Calculated properties

Formula  System  Method  Remark  Result
C dangling bond (backed by three C) near the SiO2/diamond(111) interface  0.7 Å into the diamond from interface 1, total charge 0, reaction: C• + H2O → C-OH + H  HISS  one path at one site in one model; not checked against measurements  forward reaction barrier 3.48 eV; reverse barrier 1.04 eV; E_FS − E_IS 2.44 eV
an O vacancy near the interface of SiO2 on the polar faces of 4H-SiC  5.6 Å into the amorphous SiO2 from interface 2, the C face, (000-1), of 4H-SiC against SiO2, total charge 0, reaction: Si-Si + a free H atom → Si• + H-Si, or a bridge of H  r2SCAN+rVV10  one path at one site in one model; not checked against measurements  forward reaction barrier 0.11 eV; reverse barrier 1.19 eV; E_FS − E_IS -1.07 eV
regular Si-O bond near the interface of HfO2 on Si(001)  0.4 Å into the Si from interface 1, the upper (001) face of Si against HfO2, total charge 0, reaction: Si-O + H2 → Si-H + H-O  RPBE  one path at one site in one model; not checked against measurements  forward reaction barrier 2.07 eV; reverse barrier 0.09 eV; E_FS − E_IS 1.98 eV
near-interface dangling-bond defect on a Si atom bonded to three O atoms, in SiO2 on (001) silicon (model 2)  2.6 Å into the amorphous SiO2 from interface 1, total charge 0, reaction: Si-F + H2O → Si-OH + HF  RPBE  one path at one site in one model; not checked against measurements  forward reaction barrier 1.91 eV; reverse barrier 0.76 eV; E_FS − E_IS 1.16 eV
missing O atom near the interface of amorphous Al2O3 with amorphous SiO2  2.6 Å into the amorphous Al2O3 from interface 1, total charge +2, reaction: H in the O vacancy + H on a nearby anion → the vacancy + H2  r2SCAN meta-GGA  one path at one site in one model; the H2 is bound to the site; not checked against measurements  forward reaction barrier 0.30 eV; reverse barrier 0.08 eV; E_FS − E_IS 0.23 eV
an O vacancy near the interface of SiO2 on the polar faces of GaN  6.1 Å into the amorphous SiO2 from interface 1, the Ga face, (0001), of GaN against SiO2, total charge 0, reaction: Si-Si + H2 → Si-H + H-Si  HSE06 hybrid DFT  one path at one site in one model; may include a change elsewhere in the stack; not checked against measurements  forward reaction barrier 1.97 eV; reverse barrier 3.85 eV; E_FS − E_IS -1.88 eV
non-defect O atom near the interface of a-In3GaZn2O8 with an a-Al2O3 overlayer  2.0 Å into the amorphous Al2O3 from interface 1, total charge +1, reaction: O-H → H on another O, sought towards the channel's middle  HSE06 hybrid DFT  one path at one site in one model; not checked against measurements  forward reaction barrier 1.14 eV; reverse barrier 1.49 eV; E_FS − E_IS -0.35 eV
As dangling-bond defect (two As–Ga back bonds, one As–Al) in the interfacial region of Al2O3 on As-terminated GaAs(001)  1.0 Å into the GaAs from interface 2, the lower As-terminated (001) face of GaAs against Al2O3, total charge 0, reaction: As-H + H′2 → As-H′ + HH′  RPBE  one path at one site in one model; not checked against measurements  forward reaction barrier 1.49 eV; reverse barrier 1.66 eV; E_FS − E_IS -0.17 eV
gallium dangling bond back-bonded to three arsenic atoms near the interface of Al2O3 with the (110) surface of In0.5Ga0.5As  0.8 Å into the In0.5Ga0.5As from interface 2, the lower (110) face of In0.5Ga0.5As against Al2O3, total charge +1, reaction: Ga-H + H in a bond of the channel → bare Ga + H2  HISS  one path at one site in one model; the bonds that change differ from those named; not checked against measurements  forward reaction barrier 1.17 eV; reverse barrier 1.35 eV; E_FS − E_IS -0.18 eV
a regular Si-N bond near the interface of Si3N4 on Si(001)  0.5 Å into the Si from interface 1, total charge 0, reaction: among the atoms of Si-N + HF, a step that breaks F-H and forms Si-F and N-H  HSE06 hybrid DFT  one path at one site in one model; a more direct path may be much lower; not checked against measurements  forward reaction barrier 0.57 eV; reverse barrier 0.69 eV
Ge dangling bond back-bonded to three Ge atoms near the SiO2/Ge(001) interface  1.1 Å into the Ge from interface 2, total charge +1, reaction: Ge-H → bare Ge + H in a nearby bond  HSE06 hybrid DFT  one path at one site in one model; a carrier stays in the bands, so the reacting atoms have another charge; not checked against measurements  forward reaction barrier 1.96 eV
Ge dangling bond back-bonded to three Ge atoms near the GeO2/Ge(001) interface  0.9 Å into the Ge from interface 1, total charge 0, reaction: Ge• + HCl → Ge-Cl + H  HISS  one path at one site in one model; an end point may not be fully relaxed; may include a change elsewhere in the stack; not checked against measurements  forward reaction barrier 1.53 eV; reverse barrier 0.39 eV; E_FS − E_IS 1.15 eV
Ge dangling bond backed by two Si and one Ge near the interface of SiO2 on relaxed Si0.5Ge0.5(001)  0.5 Å into the Si0.5Ge0.5 from interface 2, total charge +1, reaction: Ge-H + H in a bond of the channel → bare Ge + H2  HISS  one path at one site in one model; the reactants have a lower arrangement; the same calculation in HSE06 missed its lab check  forward reaction barrier 1.06 eV; E_FS − E_IS 0.22 eV
host Si-O bond close to the interface of an amorphous La2O3 film on amorphous SiO2  2.7 Å into the amorphous SiO2 from interface 1, total charge 0, reaction: Si-O + HCl → Si-Cl + H-O  r2SCAN+rVV10  one path at one site in one model; not checked against measurements  forward reaction barrier 2.91 eV; reverse barrier 3.40 eV; E_FS − E_IS -0.49 eV
normal Al-O bond at the orthorhombic HfO2(100)/amorphous Al2O3 interface  1.1 Å into the amorphous Al2O3 from interface 1, total charge 0, reaction: Al-O + H2 → Al-H + H-O  r2SCAN+rVV10  one path at one site in one model; may include a change elsewhere in the stack; not checked against measurements  forward reaction barrier 0.67 eV; reverse barrier 0.44 eV; E_FS − E_IS 0.23 eV
an O vacancy near the interface of amorphous Al2O3 on SnO(001)  2.7 Å into the SnO from interface 1, total charge 0, reaction: the O vacancy + H2 → 2 H on its cations  r2SCAN+rVV10  one path at one site in one model; not checked against measurements  forward reaction barrier 1.06 eV; reverse barrier 0.93 eV; E_FS − E_IS 0.14 eV
Si dangling bond back-bonded to three Si atoms near the HfSiO4/Si(001) interface  0.5 Å into the Si from interface 2, the lower (001) face of Si against HfSiO4, total charge 0, reaction: Si-H + HF → Si-F + H2  RPBE  one path at one site in one model; not checked against measurements  forward reaction barrier 1.29 eV; reverse barrier 1.75 eV; E_FS − E_IS -0.46 eV
gallium dangling bond back-bonded to three nitrogen atoms near the interface of HfO2 with the (0001) surface of GaN  0.7 Å into the GaN from interface 1, the Ga face, (0001), of GaN against HfO2, total charge 0, reaction: Ga• + HF → Ga-F + H  HSE06 hybrid DFT  one path at one site in one model; the released atom ends up bonded, not free; not checked against measurements  forward reaction barrier 0.76 eV
regular Si-O bond near the interface of SiO2 on relaxed Si0.25Ge0.75(001)  0.4 Å into the Si0.25Ge0.75 from interface 1, total charge 0, reaction: Si-O + H2 → Si-H + H-O  HSE06 hybrid DFT  one path at one site in one model; not checked against measurements  forward reaction barrier 2.15 eV
a regular N atom near the interface of Si4O5N2 on Si(001)  0.6 Å into the Si from interface 1, total charge +1, reaction: H in a bond of the channel → H on the interface's N  r2SCAN meta-GGA  one path at one site in one model; not checked against measurements  forward reaction barrier 1.37 eV
Ge DB (Si3≡Ge•) near the relaxed-Si0.75Ge0.25(001)/SiO2 interface  0.5 Å into the Si0.75Ge0.25 from interface 2, total charge 0, reaction: Ge• + H2O → Ge-OH + H  HSE06 hybrid DFT  one path at one site in one model; the released atom ends up bonded, not free; an end point may not be fully relaxed; the path dips below its start; the reactants have a lower arrangement; not checked against measurements  forward reaction barrier 1.02 eV; E_FS − E_IS 0.33 eV
As DB with three Ga back bonds near the HfO2/(110) GaAs interface  1.2 Å into the GaAs from interface 2, the lower (110) face of GaAs against HfO2, total charge 0, reaction: As• + H2O → As-OH + H  LC-ωPBE  one path at one site in one model; the released atom ends up bonded, not free; an end point may not be fully relaxed; more than one step, with one saddle converged; the path dips below its start; no saddle lies above both ends; not checked against measurements  forward reaction barrier 2.36 eV
missing O atom near the interface of amorphous ZrO2 with amorphous Al2O3  5.2 Å into the amorphous Al2O3 from interface 1, total charge +2, reaction: H in the O vacancy + H on a nearby anion → the vacancy + H2  HSE06 hybrid DFT  one path at one site in one model; not checked against measurements  forward reaction barrier 1.04 eV
an In dangling bond (backed by two P and one O) near the interface of Al2O3 on In-terminated InP(001)  0.4 Å into the InP from interface 2, the lower cation-terminated (001) face of InP against Al2O3, total charge 0, reaction: In-H + H′2 → In-H′ + HH′  r2SCAN meta-GGA  one path at one site in one model; not checked against measurements  forward reaction barrier 0.63 eV
dangling bond of N3≡Ga• type near the SiO2 interface with both polar faces of Al0.25Ga0.75N  0.6 Å into the Al0.25Ga0.75N from interface 1, the metal face, (0001), of Al0.25Ga0.75N against SiO2, total charge 0, reaction: among the atoms of Ga-H + H2O, a step that breaks Ga-H, Ga-O and O-H and forms Al-O, Ga-O and H-H  r2SCAN+rVV10  one path at one site in one model; a more direct path may be much lower; may include a change elsewhere in the stack; not checked against measurements  forward reaction barrier 1.17 eV; reverse barrier 0.24 eV
an N vacancy near the interface of Si3N4 on the polar faces of Al0.25Ga0.75N  5.9 Å into the Al0.25Ga0.75N from interface 2, the N face, (000-1), of Al0.25Ga0.75N against Si3N4, total charge +1, reaction: the N vacancy + H2 → 2 H on its cations  HSE06 hybrid DFT  one path at one site in one model; the start is hardly a minimum; not checked against measurements  forward reaction barrier 0.01 eV; E_FS − E_IS -2.16 eV
O vacancy in the interfacial region of orthorhombic Hf0.5Zr0.5O2(100) on amorphous Al2O3  2.1 Å into the orthorhombic Hf0.5Zr0.5O2 from interface 1, total charge +1, reaction: H in the O vacancy → the vacancy + H on a nearby anion  HSE06 hybrid DFT  one path at one site in one model; not checked against measurements  forward reaction barrier 2.93 eV
near-interface N vacancy in Al2SiO5/GaN(0001)  0.8 Å into the GaN from interface 2, the N face, (000-1), of GaN against Al2SiO5, total charge +1, reaction: among the atoms of the N vacancy + H2, a step that breaks Ga-H and Si-H and forms Ga-H and Si-H  HISS  one path at one site in one model; a more direct path may be much lower; not checked against measurements  forward reaction barrier 1.13 eV; reverse barrier 1.13 eV
Si dangling bond (backed by one Ge, one O and one Si) near the interface of HfO2/SiO2 on Si0.5Ge0.5(001) strained to Si  0.7 Å into the Si0.5Ge0.5 from interface 1, the upper (001) face of Si0.5Ge0.5 against SiO2, total charge 0, reaction: among the atoms of Si• + H2S, a step that breaks Ge-Si, Hf-S and S-H and forms Si-H and Si-S  r2SCAN+rVV10  one path at one site in one model; a more direct path may be much lower; not checked against measurements  forward reaction barrier 1.89 eV; reverse barrier 1.83 eV
near-interface O vacancy in HfO2/SiO2/strained Si0.75Ge0.25(001) (in-plane lattice constant of Si)  0.3 Å into the Si0.75Ge0.25 from interface 1, the upper (001) face of Si0.75Ge0.25 against SiO2, total charge 0, reaction: Si-Si + H2S → Si-SH + H-Si  HISS  one path at one site in one model; an end point may not be fully relaxed; more than one step, with one saddle converged; not checked against measurements  forward reaction barrier 2.18 eV
Ge dangling bond back-bonded to three Ge atoms near the Al2O3/Ge(001) interface  0.7 Å into the Ge from interface 1, the upper (001) face of Ge against Al2O3, total charge 0, reaction: Ge-H → H in one of that atom's back bonds  r2SCAN meta-GGA  one path at one site in one model; a route with other bond changes is lower; not checked against measurements  forward reaction barrier 0.99 eV; reverse barrier 0.47 eV
Si dangling bond back-bonded to three Si atoms near the Al2O3/Si(001) interface  0.5 Å into the Si from interface 2, the lower (001) face of Si against Al2O3, total charge 0, reaction: among the atoms of Si• + HCl, a step that breaks O-H  r2SCAN+rVV10  one path at one site in one model; a more direct path may be much lower; the start was held apart, and is no minimum; more than one step, with one saddle converged; the start differs between HSE06 and r2SCAN; not checked against measurements  forward reaction barrier 0.55 eV